| Compound | Symmetry | System | Method | Remark | Result |
|---|---|---|---|---|---|
| In8HgCdSb8Se2 | #8 | - | PBEsol | - | mean atomic volume 33.6 Å³ per atom |
| ScZrZn2 | P4/mmm | - | BLYP | - | density of electronic states g(E) within roughly 0.2 eV on either side of the Fermi level 0.926 states/eV per atom; average vF 2.133 10⁵ m/s |
| Sn2Si5C | Pm | B substituting for C, 1 in 4 | r2SCAN | - | lattice parameter a 6.649 Å; lattice parameter b 3.823 Å; lattice parameter c 6.870 Å; average nearest-neighbor distance at the 4-coordinate dopant site 2.254 Å; relative variation of the volume per atom 0.289 % |
| Al2Ag3Sr | #191 | Mg-for-Ag substitution, on 1 of 18 sublattice sites | r2SCAN | - | density of electronic states g(E) within roughly 0.4 eV on either side of the Fermi level 0.419 states/eV per atom |
| SnGeSSe3 | #8 | - | HSE06+D3(BJ) | - | calculated minimum direct energy gap 0.965 eV |
| GaCo2Cr | #123 | neutral vacant Cr site, 32-atom supercell | PBEsol | - | density of electronic states g(E) within roughly 0.4 eV on either side of the Fermi level 0.954 states/eV per atom |
| NaLi2CoF6 | R3 | - | r2SCAN | - | calculated width of the largest electronic gap close to EF 1.882 eV; calculated ε(lowest unoccupied) − ε(highest occupied) 0.904 eV |
| C15 Cr2Ti | - | Be-for-Cr substitution, on 1 of 16 sublattice sites | BEEF-vdW | - | density of electronic states g(E) within roughly 0.4 eV on either side of the Fermi level 0.876 states/eV per atom |
| AuHf2N | #194 | Ag-for-Au substitution, on 1 of 8 sublattice sites | HSEsol | - | density of electronic states g(E) within roughly 0.4 eV on either side of the Fermi level 0.342 states/eV per atom |
| Ti2V3C4 | C2/m | (001) surface, 19.0 Å film | r2SCAN | - | mean nearest-neighbour (NN) spacing 2.014 Å; distance between the top and bottom atomic planes of the slab 17.53 Å; shortest interatomic distance 1.965 Å |
| L12 Pt3Cr | #221 | Hf-for-Cr substitution, on 1 of 8 sublattice sites | HISS | - | density of electronic states g(E) within roughly 0.4 eV on either side of the Fermi level 0.568 states/eV per atom; spin polarization P close to the Fermi level 50.27 %; total magnetic moment per cell 17.01 μ_B; maximum local spin moment 3.599 μ_B |
| Au3CuIr4Ba8 | #160 | - | PET-OMat-S (machine-learned potential) | - | elastic stiffness coefficient c11 51.84 GPa; elastic stiffness coefficient c12 24.69 GPa; elastic stiffness coefficient c13 -0.82 GPa; elastic stiffness coefficient c33 -1.68 GPa; elastic stiffness coefficient c44 -0.44 GPa; highest Gamma-point phonon wavenumber of the calculated cell 180.3 1/cm |
| In3S4 | I41/amd | V substituting for In (6-fold site), 1 in 12 | PBEsol | - | lattice parameter a 7.687 Å; lattice parameter c 10.92 Å; average nearest-neighbor distance at the 6-coordinate dopant site 2.438 Å; relative variation of the volume per atom -2.677 % |
| Ti3Hf2C4 | #12 | Si-for-C substitution (next to 1 Hf and 5 Ti), on 1 of 12 sublattice sites | HSE06 | - | density of electronic states g(E) within roughly 0.4 eV on either side of the Fermi level 0.221 states/eV per atom |
| HfPbTl2S4 | #15 | neutral Hf-on-Pb antisite defect, vs. pure elements, 32 atoms/cell | HSE06 | doubtful: it includes the strain energy of another functional's geometry | defect formation energy -0.49 eV |
| CdPb2S3 (0 0 1) | #71 | film 18.2 angstroms in thickness | r2SCAN | - | EA 3.60 eV |